The (010) surface of LaYCo2 [Amm2] (4.0 Å film) was studied in PBEsol+DMFT, where its largest lasting magnetic moment of any d shell in the paramagnetic regime equals 0.978 μ_B, its largest instantaneous d-shell magnetic moment equals 1.618 μ_B and its quasiparticle mass enhancement equals 2.400.
The (010) surface of PtNi2 [Cmcm] (11.0 Å film) was studied in PBEsol+DMFT, where its largest lasting magnetic moment of any d shell in the paramagnetic regime equals 0.601 μ_B, its largest instantaneous d-shell magnetic moment equals 1.070 μ_B and its quasiparticle mass enhancement equals 2.193.
The (10-11) surface of trigonal CoIr [P-3m1, No. 164] (4.4 Å thick) was studied in PBEsol+DMFT, where its largest lasting magnetic moment of any d shell in the paramagnetic regime equals 1.583 μ_B, its largest instantaneous d-shell magnetic moment equals 1.867 μ_B and its quasiparticle mass enhancement equals 3.957.
The (111) surface of cubic Co3Cr [Pm-3m, No. 221] (4.0 Å thick) was studied in PBEsol+DMFT, where its largest lasting magnetic moment of any d shell in the paramagnetic regime equals 0.830 μ_B, its largest instantaneous d-shell magnetic moment equals 2.376 μ_B and its quasiparticle mass enhancement equals 1.839.
Sn substituting for Mo (site 2 of 3) in W3Mo3Cr2N8 [P3m1] (11.1% Sn) was studied in PBEsol+DMFT, where its largest lasting magnetic moment of any d shell in the paramagnetic regime equals 1.117 μ_B and its largest instantaneous d-shell magnetic moment equals 2.164 μ_B.
The (001) surface of ferberite (FeWO4) [P2/c] (7.4 Å film) was studied in PBEsol+DMFT, where its largest lasting magnetic moment of any d shell in the paramagnetic regime equals 3.819 μ_B and its largest instantaneous d-shell magnetic moment equals 3.846 μ_B.
Within PBEsol+DMFT, Fe-site Zn in tetragonal FePt3 [P4/mmm, No. 123] (sublattice concentration 1/8) is found to have a largest lasting magnetic moment of any d shell in the paramagnetic regime of 2.870 μ_B and a largest instantaneous d-shell magnetic moment of 3.016 μ_B.
Within PBEsol+DMFT, the (100) surface of tetragonal Co2Ga5Hf [I4/mmm, No. 139] (5.9 Å thick) is found to have a largest lasting magnetic moment of any d shell in the paramagnetic regime of 0.498 μ_B, a largest instantaneous d-shell magnetic moment of 1.470 μ_B and a quasiparticle mass enhancement of 1.543.
The (100) surface of orthorhombic BaO6Ru2 [Pbam, No. 55] (9.0 Å thick) was studied in PBEsol+DMFT, where its largest lasting magnetic moment of any d shell in the paramagnetic regime equals 1.646 μ_B and its largest instantaneous d-shell magnetic moment equals 2.219 μ_B.
Pt5Pd [P2/m] was studied in PBEsol+DMFT, where its largest lasting magnetic moment of any d shell in the paramagnetic regime equals 0.068 μ_B, its largest instantaneous d-shell magnetic moment equals 0.785 μ_B and its quasiparticle mass enhancement equals 1.020.
Within PBEsol+DMFT, cubic CrGa6La2 [Fm-3m, No. 225] (remark: not the ground state) is found to have a largest lasting magnetic moment of any d shell in the paramagnetic regime of 2.462 μ_B and a largest instantaneous d-shell magnetic moment of 2.998 μ_B.
The (110) surface of tetragonal AgCoY2 [P4/mmm, No. 123] (7.1 Å thick) was studied in PBEsol+DMFT, where its largest lasting magnetic moment of any d shell in the paramagnetic regime equals 0.260 μ_B, its largest instantaneous d-shell magnetic moment equals 1.500 μ_B and its quasiparticle mass enhancement equals 1.129.
A neutral vacancy on the Fe sublattice in trigonal Ba3Fe2HfO9 [P-3m1, No. 164] (30-atom supercell) was studied in PBEsol+DMFT, where its largest lasting magnetic moment of any d shell in the paramagnetic regime equals 3.049 μ_B and its largest instantaneous d-shell magnetic moment equals 3.295 μ_B.
Within PBEsol+DMFT, the (100) surface of SrPdNiSb2 [P4/nmm] (4.5 Å film) is found to have a largest lasting magnetic moment of any d shell in the paramagnetic regime of 0.112 μ_B, a largest instantaneous d-shell magnetic moment of 0.950 μ_B and a quasiparticle mass enhancement of 1.242.
Within PBEsol+DMFT, MoPO4 [Cmcm] (remark: not the ground state) is found to have a largest lasting magnetic moment of any d shell in the paramagnetic regime of 2.843 μ_B and a largest instantaneous d-shell magnetic moment of 2.990 μ_B.
Pd substituting for Al in B20 PtAl [P213] (1 in 16) was studied in PBEsol+DMFT, where its largest lasting magnetic moment of any d shell in the paramagnetic regime equals 0.036 μ_B and its largest instantaneous d-shell magnetic moment equals 0.736 μ_B.